Simulation summary

InGaZnO4 (amorphous, quench rate = 270 K/ps), O atom (bonded to 3 In and 1 Zn; 3.06 Å from the defect) at an O vacancy (charge 0; the missing O was bonded to 1 In, 1 Ga and 1 Zn; nearest metals Zn at 1.3 Å, Ga at 2.0 Å, In at 2.4 Å, Ga at 3.2 Å and Ga at 3.5 Å); LAK on r2SCAN geometries (remark: such values missed their lab check; a learned potential made the glass); quadrupole coupling C_Q of ¹⁷O: 1.80 MHz
amorphous oxide with a metal composition of In:Ga:Zn = 2:1:1, O atom (bonded to 2 In and 2 Zn; 2.80 Å from the defect) at interstitial H (charge +1; as a hydroxyl; nearest metals Zn at 2.3 Å, Ga at 2.4 Å, Zn at 2.9 Å, Zn at 3.0 Å and In at 3.0 Å); LAK on r2SCAN geometries (remark: such values missed their lab check; a learned potential made the glass; the structure isn't a minimum in HSE06); quadrupole coupling C_Q of ¹⁷O: -1.78 MHz